Simulation summary

Compound & Symmetry & Case & lab value & Theory & Result \\
\hline
CaPb9Co2 & P6/mmm & on the lattice of CaMg9Co2 & - & PBE & DOS within ~0.4 eV of EF 0.706 states/eV per atom \\
hexagonal diamond Sn & - & - & Sn (I41/amd): shear modulus = 20.8 GPa (polycrystal, rolled); Sn (β, I41/amd): Young's modulus = 50 GPa & PET-OMat-S (machine-learned potential) & Voigt–Reuss–Hill shear modulus 20.99 GPa; Hill Young's modulus EH 52.95 GPa; elastic constant C11 67.71 GPa; elastic constant C12 27.91 GPa; elastic constant C13 16.49 GPa; elastic constant C33 75.68 GPa \\
ordered PbHf0.5Ti0.5O3 & Pmm2 & - & - & PBE & lowest zone-center optical phonon frequency (negative if imaginary) -45.45 1/cm; average high-frequency dielectric constant 6.291; direction-averaged n(0) 2.508 \\
Al2PAs & P-4m2 & P-4m2 order with 67% unlike pairs & - & HSE06@PBE & theoretical energy gap 1.93 eV \\